Simulation summary

an interstitial O2 molecule in amorphous In-Ga-Zn oxide (In:Ga:Zn = 2:1:3), at a site beside a void where it rests at charge 0 as a triplet O2 molecule, with O bonded to Zn at 2.15 Å, and O bonded to no metal, Fermi level at the conduction band minimum, against O2 gas by HISS (remark: a learned potential made the glass; not checked against measurements, and a related check on crystals missed; without dispersion; one site in one model) -> formation energy in charge state 0 1.50 eV, formation energy in charge state -1 0.27 eV, formation energy in charge state -2 -0.02 eV
Pb at the Σ9 (221)[1-10] symmetric tilt grain boundary in fcc Al, most stable site, one solute atom per 0.96 nm² by r2SCAN -> d_min(Pb-Al) at the Pb solute 2.77 Å, Bader charge of the lead solute -0.68 e, Voronoi cell volume of the Pb solute 20.4 Å³
gaseous BBr2N(CH3)2 by ωB97X-D3(BJ) -> total dipole moment 3.42 D
RuAl (ruthenium monoaluminide) (space group Pm-3m, No. 221), sheared along [001] on the (110) plane with hydrostatic pressure held at 8 GPa, remaining stresses relaxed, stress and strain referenced to the hydrostatically compressed crystal by RPBE -> true stress in shear at 1.4% strain 1.89 GPa, true stress in shear at 3.5% strain 4.69 GPa, true stress in shear at 7% strain 9.07 GPa, true stress in shear at 10.5% strain 12.8 GPa, true stress in shear at 14% strain 15.7 GPa, true stress in shear at 17.5% strain 17.7 GPa
lanthanum-doped Al0.75Sc0.25N, hexagonal BN-like polymorph with planarity enforced, 8.33% cation-site doping, in-plane lattice fixed to that of wurtzite (0001) at -1% biaxial strain, one Al32Sc12La4N48 special quasirandom structure by HSE06 on r2SCAN+rVV10 geometries (remark: this method missed its lab check) -> calculated bandgap energy (counting any defect levels) 2.62 eV
(101) surface of α-cristobalite SiO2 with 4.9 Q³ silanols per nm², reaction O-AlCl2* + OH → O-AlCl(OH)* + Cl (ligand's substitution by a radical; following O-H* + AlCl3 → O-AlCl2* + HCl; the grafted Al is bonded to one O and one OH of the surface), simulation box cross-sectional area: 1.63 nm2 by HSE06-D3(BJ)//r2SCAN+rVV10 (remark: not checked against measurements; an electron probably moves on adsorption; the surface has already gained unpaired spins) -> energy of adsorption of the unreacted species (exothermic taken as negative) -0.96 eV
the gas-phase dissociative electron attachment e⁻ + AlMe3(NHMe2) → AlMe2(NHMe2)⁻ + CH3 by CCSD(T)//ωB97X-D3(BJ) (remark: not checked against measurements) -> thermochemical threshold at 0 K 3.40 eV
gas-phase dissociative ionization e⁻ + TiCpBr3 → TiBr3⁺ + Cp + 2 e⁻ by B2GP-PLYP-D3(BJ)//ωB97X-D3(BJ) (remark: not checked against measurements) -> thermochemical threshold at 0 K 11.95 eV
Ru(C2H5)Cp adsorbed on Ru(10-11) by optB88-vdW//rev-vdW-DF2 (remark: the same calculation in rev-vdW-DF2 missed its lab check) -> formation energy relative to Ru(s), CH4(g) and H2(g) 5.34 eV
amorphous indium gallium zinc oxide with an atomic ratio of In:Ga:Zn = 3:1:2, In atom (bonded to 5 O at 2.03 to 2.28 Å), melt-quench model no. 6, without defects by HSE06 on r2SCAN geometries (remark: such values missed their lab check, which had only other elements; a learned potential made the glass) -> ¹¹⁵In quadrupolar coupling constant C_Q -340 MHz
gas-phase dissociation GaMe(O2CH) → GaMe + O2CH by B2GP-PLYP-D3(BJ)//ωB97X-D3(BJ) (remark: not checked against measurements) -> BDE(0 K) 3.34 eV
BN (space group F-43m), Ta on B's site by HSE06 (remark: spin-orbit coupling matters here, and is left out; less sure for a partly filled d or f shell; the host's gap may be too narrow) -> ε(2+/1+) − E_v 2.45 eV, E_c − ε(2+/1+) 3.34 eV, ε(1+/0) − E_v 3.93 eV, E_c − ε(1+/0) 1.86 eV
hydrogenated amorphous silicon carbonitride (SiCN:H) with 39% H (modelled as Si36N22C28H54), one CO2 molecule by transition-state theory on rev-vdW-DF2 on r2SCAN+rVV10 geometries (remark: not checked against measurements; the glass is a bond-switching model; may hold only below about 10^4 Pa; for the intact gas, which may also react with the glass; uncertain by an order of magnitude or more; a real film may be far more permeable; in some cells the top is approximate, as no saddle converged) -> log10 of the permeability coefficient in mol/(m·s·Pa) at infinite dilution and 25 °C, median over 5 simulation cells -21.5
substitutional Hf at a lattice site 0.7 Å below the stepped Rh(211) surface by rev-vdW-DF2 (remark: this method missed its lab check on pure metals) -> formation energy of substitutional Hf on the Rh site (referenced to the elemental solids) -2.86 eV, ΔE_seg (this site minus the equivalent site at 4.5 Å depth) -0.61 eV
added Mn atom in a-SiO2, charge state +1, averaged over cells by DD-PBE0 on r2SCAN geometries (remark: the same calculation in r2SCAN missed its lab check; a learned potential made the glass) -> effective migration barrier over 10 Å, measured from the lowest site 0.65 eV
TiTaN2 (space group I41/amd), interstitial Ni, an ordered alloy by r2SCAN (remark: not checked against measurements) -> dissolution energy of Ni, referenced to bulk Ni 5.54 eV
reaction ZrF4(g) + SiH4(g) → Zr(SiH3)F3(g) + HF(g) by ωB97X-D3(BJ) -> ΔS‡(298 K, 1 bar) relative to separated reactants on the singlet surface -118.4 J/(mol K), ΔZPVE from the separated reactants to the singlet TS -0.1 kJ mol⁻¹
hydrogen-passivated silicon (001) surface with 2×1 periodicity, reaction SnH4(g) + H* → SnH3* + H2(g) (exchange with a surface group; the molecule's Sn atom gives one of its own H atoms to the leaving group, and takes the surface's) at a surface Si atom, slab model with a 2.36 nm² lateral cell by transition-state theory on r2SCAN+rVV10 (remark: not checked against measurements) -> base-10 logarithm of the per-site rate (s⁻¹, per free site) of barrier crossing from the gas at 1 Torr and 400 °C -9.0, base-10 logarithm of the per-site rate (s⁻¹, per free site) of barrier crossing from the gas at 1 Torr and 600 °C -5.7, base-10 logarithm of the per-site rate (s⁻¹, per free site) of barrier crossing from the gas at 1 Torr and 800 °C -3.6, base-10 logarithm of the per-site rate (s⁻¹, per free site) of barrier crossing from the gas at 1 Torr and 1000 °C -2.2, log10 of the surface reaction rate constant in s⁻¹, starting from the adsorbed state, at 400 °C -0.7
the aqueous reaction H2O + Si(OH)3(CH(SiH3)2) → Si(OH)4 + SiH3(CH2SiH3), undissociated molecules at 1 mol/L in pure water, no explicit solvent by DLPNO-CCSD(T)/CBS//B3LYP-D4 plus ωB97M-V/SMD solvation (remark: checked against only a few measurements) -> Δ_rG(25 °C) -92.4 kJ mol⁻¹
Sn substituting for one Si atom at a depth of 3.1 Å in Si-terminated C54 TiSi2(111), shortest axis a, longest axis c by rev-vdW-DF2 (remark: this method missed its lab check on pure metals; the clean surface is partly reconstructed) -> formation energy of substitutional Sn on the Si site (relative to bulk solid α-Sn and Si) 1.21 eV, ΔE_seg (this site minus the equivalent site at 4.4 Å depth) -0.09 eV
gas-phase dissociative electron attachment e⁻ + ZnMe(OAc) → ZnMe⁻ + OAc by r2SCAN-D4//ωB97X-D3(BJ) (remark: not checked against measurements) -> thermochemical threshold at 0 K 3.47 eV
CH2-bridged OSG (SiCOH) with CH2 at 25% of the bridging sites (modeled as Si32C16O48H32), reaction Si-C + HF → Si-F + H-C of one molecule with one Si-C bond, for one representative 1.85 Å Si–C bond, attacked Si coordinated by 2 O and 2 C, leaving C by 2 H and 2 Si, at 105°, 109° and 118° to the breaking bond by PBE0-D3(BJ) on r2SCAN+rVV10 geometries (remark: not checked against measurements; the glass is a bond-switching model) -> initial-state energy (molecule next to the bond) referenced to the free gas and the bare glass -0.45 eV
near-interfacial V_O defect with one Cl atom added, a-SiO2 on a-InGaZnO4, d_int = 1.2 Å (in a-InGaZnO4, from interface #2) by r2SCAN (remark: one site in one model; an unsure charge correction; not checked against measurements) -> energy required to remove the Cl atom to a free neutral atom at fixed defect charge -1 3.08 eV
Ni3Al (trinickel aluminide) (space group Pm-3m, No. 221), Cl bound to the Al vacancy by r2SCAN (remark: not checked against measurements; run without spin, though r2SCAN would give the crystal moments; the small cell strains the interstitial, raising its energy) -> log10 of the vacancy concentration per host atom required to trap 50% of the Cl at 100 °C -52.9, log10 of the vacancy concentration per host atom required to trap 50% of the Cl at 400 °C -30.0, log10 of the vacancy concentration per host atom required to trap 50% of the Cl at 800 °C -19.3